Within PBEsol, CoRhNiAl3 (P4mm) (constrained to the IrRhNiAl3 lattice) is found to have a mean NN distance of 2.532 Å and an avg. NN distance at the Co site (14 neighbors) of 2.697 Å. TaP (P-6m2) was studied in PBEsol, where its heat of formation equals -1.0 eV/atom.